DFT results

Crystal; Symmetry; Case; Theory; Remark; Result
amorphous Si2N2O with 1.7 NH2, 3.4 OH and 3.4 NH per nm²; -; etch step (*N)(*O)2SiF + HF(g) → (*O)2SiF2 + *NH (HF breaking the Si-N back bond), at the Si that starts bonded to F at 1.59, O at 1.62, O at 1.62 and N at 1.70 Å, whose 1.70 Å bond breaks, 1.18 nm² cell; rev-vdW-DF2//r2SCAN+rVV10; "r2SCAN+rVV10 missed its lab check on barriers; its edge-sharing tetrahedra may be unusually reactive; one patch of a glass that a learned potential made; one site of one small amorphous model; the surface is metastable, as it has a lower form"; "intrinsic activation barrier (referenced to the adsorbed reactants) 1.46 eV; ΔE‡ measured from the separated reactants 0.67 eV; activation energy Ea of the reverse reaction from an intermediate 1.39 eV"
α-quartz SiO2; P3221; Al on Si's site next to Ge on Si's site, net spin 2 μB at charge +1 and 1 μB at charge 0, in a metastable form at charge +1; DD-r2SCAN; "the pair isn't bound at some charges; such values missed their lab check"; "reorganization energy in charge state +1, from the optimized geometry of charge state 0 1.45 eV; HR factor, q = +1, starting at the q = 0 geometry 31; effective phonon energy at charge +1, +1/0 configuration coordinate 39 meV; reorganization energy in charge state 0, from the optimized geometry of charge state +1 1.73 eV; HR factor, q = 0, starting at the q = +1 geometry 32; effective phonon energy at charge 0, +1/0 configuration coordinate 48 meV"
fluorinated m-HfO₂(1̄11), F areal density 18.3 × 10¹⁴ cm⁻²; -; "ligand transfer F* + Al(CH3)3 → CH3* + AlF(CH3)2, which hands CH3 to a top Hf atom (originally bonded to 5 F and 3 O; already with 1 CH3 in place of as many F), in-plane supercell area: 1.31 nm2"; rev-vdW-DF2//r2SCAN+rVV10; "not checked against measurements; the starting surface has a lower form; the surface is metastable, as it has a lower form"; "E_ads before reaction (negative = bound) -0.64 eV; energy of reaction from isolated reactants to desorbed products, with the surface in its most stable structure found 0.58 eV"
P substituting for Ti at the (101) twin boundary in C54 TiSi2; -; most stable site, one solute atom per 0.80 nm², with a the shortest axis and c the longest; r²SCAN; -; "nearest Si neighbour distance from the P solute 2.22 Å; nearest Ti neighbour distance from the P solute 2.69 Å; atoms-in-molecules (AIM) charge of the P solute atom -1.37 e; atomic volume of the P solute (Voronoi) 15.0 Å³"